Computed values

compound	space group	case	method	remark	result
NaNiAsO4	R-3	-	DFT-PBEsol	-	magnetic moment 0.00 μB/atom
nickel gallium germanide (Ni3GaGe2)	P6/mmm	(11-21) surface plane, spin polarization neglected	DFT-r2SCAN	-	WF 4.68 eV
potassium tin telluride (KSnTe2)	I4/mcm	-	r2SCAN+rVV10	-	magnetic moment 0.00 μB/atom
bismuth niobium tungsten oxide (Bi3Nb12WO36)	P1	-	DFT-r2SCAN	-	modulus of elasticity in shear 61 GPa; Young's modulus 146 GPa
AsTeTi	Immm	-	RPBE	+0.95 eV on another face	DFT-RPBE adsorption energy E_ads of N 1.27 eV
tin sulfide (SnS)	Pnma	-	the study of doping limits (r2SCAN+rVV10, against HSE06's band edges)	-	n-type doping limit below the CBM 0.08 eV; p-type pinning energy relative to the VBM -0.44 eV; larger of the doping-limit offsets EC − E_lim(n) and E_lim(p) − EV 0.08 eV
sodium cadmium telluride (Na2CdTe2)	Ibam	(121) surface plane	DFT-r2SCAN	-	E_surf 0.29 J m-2
InAlO2	Pna21	-	DFT-HSE06	-	computed direct gap Eg^dir 2.15 eV; bandgap calculated with spin–orbit coupling (SOC) 1.53 eV
AgAsCu2Te4(111) slab	I-42m	-	r2SCAN+rVV10	-	E_surf 0.44 J m-2
intermetallic CoBe3	P4/mmm	-	DFT-r2SCAN	-	V/N 8.3 Å³ per atom
Sr2Ag2Sn3	Cmcm	-	r2SCAN+rVV10	-	B0 52 GPa
Ge2Se	Cmcm	-	r2SCAN+D4	-	magnetic moment 0.00 μB/atom
Sc2GeSe	R-3m	-	r2SCAN+rVV10	-	modulus of elasticity in shear 52 GPa; Young's modulus 128 GPa
intermetallic Ca2In(112) slab	Pnma	-	r2SCAN+rVV10	-	E_surf 0.80 J m-2
Na2SiN2	Ibam	-	DFT-r2SCAN	-	D_calc 2.74 g cm⁻³; signed distance to the hull of all other phases (positive above) -27 meV atom⁻¹; atomisation energy per atom 4.06 eV atom⁻¹
Ti2VTe4	C2/m	(20-1) surface	DFT-r2SCAN	-	DFT-r2SCAN adsorption energy of atomic hydrogen 0.557 eV
NpAl2Ge	P4/mmm	-	DFT-r2SCAN	-	D_calc 7.84 g cm⁻³; signed distance to the hull of all other phases (positive above) 15 meV atom⁻¹; atomisation energy per atom 4.23 eV atom⁻¹; total DOS at the Fermi energy 0.48 per eV per atom
Hf4BN3	Pm-3m	-	DFT-r2SCAN	-	magnetic moment 0.00 μB/atom
lutetium bismuth aluminum oxide (Lu7Bi8AlO32)	C2	-	DFT-r2SCAN	-	computed band gap 0.87 eV
wurtsalt ZnZrN2	P3m1	-	DFT-HSE06	-	computed direct gap Eg^dir 3.94 eV; bandgap calculated with spin–orbit coupling (SOC) 3.19 eV
La3Cu4Sn4	Immm	-	DFT-r2SCAN	-	D_calc 7.55 g cm⁻³; signed distance to the hull of all other phases (positive above) 7 meV atom⁻¹; atomisation energy per atom 4.26 eV atom⁻¹; total DOS at the Fermi energy 0.25 per eV per atom
Ba8H2OSb4(101) slab	I4/mmm	-	r2SCAN+rVV10	-	E_surf 0.63 J m-2
La4Al2O	I4/mmm	-	r2SCAN+rVV10	-	B0 55 GPa
intermetallic Ti2TcIr(311) slab	Fm-3m	-	r2SCAN+rVV10	-	E_surf 3.60 J m-2
AsCuGeTe	R3m	neutral Te monovacancy (V_Te)	r2SCAN+rVV10	-	total magnetic moment change ΔM upon vacancy formation 0.00 μ_B
barium neodymium cobalt oxide (BaNd2CoO5)	Immm	-	r2SCAN+U	-	modulus of elasticity in shear 58 GPa; Young's modulus 152 GPa
ordered AgIn0.5Ga0.5TeSe	C2	-	derived from HSE06, and from the study of doping limits (r2SCAN, against HSE06's band edges)	-	doping-limit window width 0.99 eV
dysprosium nickel silicide (DyNiSi2)	Cmcm	(010) surface plane	RPBE	-	RPBE adsorption energy of CO -1.17 eV
Al27As17Cu9NSe18	Pmm2	-	HSEsol	-	bandgap calculated with spin–orbit coupling (SOC) 1.58 eV; D_calc 4.32 g cm⁻³; signed distance to the hull of all other phases (positive above) 35 meV atom⁻¹
ScCuIn2	I4/mmm	-	DFT-r2SCAN	-	V/N 19.4 Å³ per atom
scandium zirconium nitride (Sc4ZrN5)	Immm	Co at an interstitial site (Co_i)	DFT-r2SCAN	-	binding energy of a single interstitial Co atom -5.89 eV; relaxation volume of one Co interstitial 14.9 Å^3; change in total magnetic moment of the cell on adding one Co atom 0.00 μ_B
zirconium indium antimonide (Zr10In3Sb3)	P-62m	-	r2SCAN+rVV10	-	B0 113 GPa